Computed values

- Nb2Co3Al (10-10) surface in P6_3/mmc, #194, 8.4 Å film: PBEsol surface energy 3.04 J/m^2